Calculated properties

Crystal  Case  Functional  Transition-state interatomic distance of the Fe–N bond broken in the reaction, larger of two values [Å]  Lower bound on the size of the imaginary frequency along the reaction coordinate at the TS [1/cm]
α-cristobalite SiO2(101) with 4.9 single silanols per nm²  reaction O-Fe(iPr-amd)* + H2O + H2O → O-Fe(OH)* + HiPr-amd + H2O (co-reactant's ligand exchange; following O-H* + Fe(iPr-amd)2 → O-Fe(iPr-amd)* + HiPr-amd; the grafted Fe is bonded to one O and one OH of the surface; iPr-amd = N,N'-diisopropylacetamidinato), 1.63 nm² cell  r2SCAN+rVV10  2.33  1003